{"compound": "InGaZnO₄ (amorphous, low density, 5.53 g/cm³)", "system": "nearest metal to an H on metal at an O vacancy holding two H (charge +2)", "method": "LAK ΔSCF on r²SCAN geometries", "remark": "not checked against measurements; a learned potential made the glass; some sites include a lasting rearrangement of the glass", "dispersion (1 s.d.) of gallium 2p core-level shifts among the 4 such sites occupied by gallium [eV]": 0.27}
{"compound": "bare monoclinic ZrO2(-111)", "system": "O atom (in HO2; bonded to H and O, and to Zr of the surface) of reacted H2O2 (split into HO2 (on Zr) and H (on O)), coverage 0.75 per nm²", "method": "r²SCAN ΔSCF on r²SCAN+rVV10 geometries", "remark": "its lab check passed, but had no case like this; other products may be lower", "O 1s initial-state shift vs. the substrate line [eV]": 2.48}
{"compound": "H-passivated Si(001)-(2×1)", "system": "reaction BCl3(g) + H* → BCl2* + HCl(g) (exchange with a surface group; the two bonds swap partners) at a surface Si atom, 2.36 nm² surface cell", "method": "rev-vdW-DF2//r²SCAN+rVV10", "remark": "not checked against measurements", "activation barrier from the adsorbed state [eV]": 1.38, "TS energy vs. separated reactants [eV]": 1.12, "reverse activation energy from the adsorbed products [eV]": 0.75, "effective energy barrier including the desorption step (largest climb from any state to any later state) [eV]": 1.38}
{"compound": "wurtzite gallium nitride", "space_group": "P6₃mc, No. 186", "system": "vacancy–Fe complex (V(N)–Fe(Ga)), charge +2, spin 2, about Cs symmetry, nucleus: Fe with 3 N at 1.93 Å, part of the defect and with the most spin", "method": "DD-PBE0 on HSE06 geometries", "remark": "transition-metal guests' couplings missed their lab check; the orbital term is left out, and may be large", "⁵⁷Fe Fermi contact coupling [MHz]": -14.9, "⁵⁷Fe dipolar hyperfine parameter A_dip (A∥ = A_iso + 2A_dip) [MHz]": -3.38}
{"compound": "the reaction CH3I* → CH3* + I* on Mo(110)", "method": "optB88-vdW//rev-vdW-DF2", "remark": "not checked against measurements", "surface reaction energy ΔE, each adsorbate in its own cell [eV]": -2.17}
{"compound": "unsupported 5-cation-layer (111) slab cleaved from ferroelectric o-HfO₂ (Pca21)", "system": "polar axis ∥ c, double-sided H₂O adsorption at 1 per 45 Å² per face", "method": "one-shot HSE06 on r²SCAN+rVV10 orbitals and geometries", "remark": "not checked against measurements", "relative energy of the parent bulk polymorph, referenced to bulk monoclinic P21/c [meV per cation]": 71.9}
{"compound": "methylated a-SiO₂ (SiOCH model) with 2.8 Si-CH₃ and 1.4 OH per nm²", "system": "reaction O-H* + MoO2Cl2 → O-MoO2Cl* + HCl at a full inhibitor layer of acetylacetone (enol) (bound by Hacac + OH* → C5H7O2* + H2O; 0.7 per nm²), 1.45 nm² surface unit cell, gas-phase pressure of 10 Pa", "method": "transition-state theory on ωB97M-V//r²SCAN+rVV10", "remark": "not checked against measurements; one patch of a glass that a learned potential made; the slab may have a lower form; with estimated vibrations", "Arrhenius activation energy of the reaction from the adsorbed state at 400 °C [eV]": 1.87, "log10 of the forward rate constant from the adsorbed state (s⁻¹) at 400 °C": -1.7, "log10(k_rev/s⁻¹) at 400 °C": 4.7, "log10 of the probability of reaction per gas-surface collision at 400 °C": -15.4}
{"compound": "periodic bulk crystal of CuCl₂", "space_group": "C2/m", "system": "etch reaction CuCl2(s) + 2 PMe3(g) → CuCl2(PMe3)2(g)", "method": "r²SCAN+rVV10", "ΔE_rxn per atom removed (overall reaction) [eV]": -1.07}
{"compound": "elementary step Al(N(CH₃)₂)2(Me-amd)* → Al(N(CH₃)₂)(Me-amd)* + N(CH₃)₂* over RhAl(110) with mixed Al/Rh termination", "system": "Me-amd: N,N'-dimethylacetamidinate", "method": "rev-vdW-DF2", "remark": "this method puts whole depositions too far uphill", "surface reaction energy ΔE, each adsorbate in its own cell [eV]": -0.26}
{"compound": "clean (0001) facet of Ru", "system": "reaction HfCl4 → HfCl3* + Cl* at a full inhibitor layer of ethanethiol (bound by EtSH → C2H5S* + ½ H2; 6.3 per nm²), 1.57 nm² supercell", "method": "rev-vdW-DF2//r²SCAN+rVV10", "remark": "not checked against measurements; a higher saddle may lie on the way; from a constrained structure, not a true saddle; the inhibitors move aside, over an unknown barrier", "apparent activation energy relative to the separated reactants [eV]": 2.84, "Ea from the adsorbed state [eV]": 3.11, "shift of the transition-state energy by the inhibitor, inhibited less uninhibited surface, each at its best site [eV]": 5.16}
{"compound": "one absorbed water molecule (undissociated or split into a hydroxyl pair) in an amorphous oxide with cation ratio In:Ga:Zn = 1:3:6", "system": "at a site beside a void where it rests at charge 0 as two hydroxyls, with O bonded to Zn at 1.96 Å, Zn at 2.01 Å, Zn at 2.08 Å, and O bonded to Zn at 1.96 Å, Zn at 1.97 Å, Fermi level at the conduction band minimum, against water vapour", "method": "HSE06", "remark": "a learned potential made the glass; not checked against measurements, and a related check on crystals missed; without dispersion; one site in one model", "formation energy at charge 0 [eV]": -1.25}
{"compound": "atomic Cl adsorbed on AlN(10-10), with one F on each top Al and one H on each top N", "system": "surface concentration 1.08E14 cm-2", "method": "HSE06-D3//r²SCAN+rVV10", "remark": "not checked against measurements", "Ead (negative values indicate attraction to the surface) [eV]": -0.32, "adsorption energy relative to ½ Cl₂ [eV]": 0.99}
{"compound": "4H-silicon carbide", "system": "O–B complex (O(C)–B(C)), 4H polytype, charge state +1, point group Cs", "method": "r2SCAN", "average distance between the defect B atom and 3 neighboring Si atoms [Å]": 1.887, "average distance between the defect O atom and 3 neighboring Si atoms [Å]": 1.920, "net integrated spin magnetization [μ_B]": 0}